DFT results

A silicon substitutional on germanium adjacent to an arsenic substitutional on germanium in rutile GeO<sub>2</sub> (space group P4<sub>2</sub>/mnm) (charge 0, spin 1/2, about C2v symmetry, nucleus: O with 3 Ge at 1.88 to 1.90 Å, 4.34 Å from the atom with the most spin, mean of 2 alike) was studied in HSE06 (remark: this charge is never the stable one), where its ¹⁷O principal hyperfine coupling constant (smallest in magnitude) equals -17.9 MHz, its principal component of A(¹⁷O) with the second-largest magnitude equals -18.0 MHz, its largest-magnitude principal value of the ¹⁷O hyperfine tensor equals -21.9 MHz and its core-polarisation term of the isotropic ¹⁷O HFCC equals 0.59 MHz.

Within HSE06, a silicon substitutional on aluminum adjacent to a chlorine substitutional on oxygen in corundum (Al<sub>2</sub>O<sub>3</sub>) (charge +1, spin 1/2, about C1 symmetry, nucleus: O with 1 Si at 1.72 Å and 3 Al at 1.89 to 2.15 Å, 1.72 Å from the atom with the most spin) (remark: this charge is never the stable one) is found to have a ¹⁷O principal hyperfine coupling constant (smallest in magnitude) of -59.6 MHz, a principal component of A(¹⁷O) with the second-largest magnitude of -59.9 MHz, a largest-magnitude principal value of the ¹⁷O hyperfine tensor of -80.7 MHz and a core-polarisation term of the isotropic ¹⁷O HFCC of 4.19 MHz.

A technetium substitutional on silicon in low quartz (O<sub>2</sub>Si) (charge -1, spin 2, about C2 symmetry, nucleus: O with 2 Si at 1.61 to 1.63 Å, 4.24 Å from the atom with the most spin, mean of 2 alike) was studied in HSE06, where its ¹⁷O principal hyperfine coupling constant (smallest in magnitude) equals -0.28 MHz, its principal component of A(¹⁷O) with the second-largest magnitude equals -0.35 MHz, its largest-magnitude principal value of the ¹⁷O hyperfine tensor equals -1.27 MHz and its core-polarisation term of the isotropic ¹⁷O HFCC equals 0.17 MHz.

Within HSE06, Ti on Hf's site next to interstitial O in HfO2 (space group Pca21) (charge +1, spin 1/2, about C1 symmetry, nucleus: O with 3 Hf at 2.06 to 2.14 Å, 2.59 Å from the atom with the most spin) (remark: this charge is never the stable one; the electron may be partly the host's own) is found to have a ¹⁷O principal hyperfine coupling constant (smallest in magnitude) of -1.55 MHz, a principal component of A(¹⁷O) with the second-largest magnitude of -1.64 MHz, a largest-magnitude principal value of the ¹⁷O hyperfine tensor of -12.7 MHz and a core-polarisation term of the isotropic ¹⁷O HFCC of 2.84 MHz.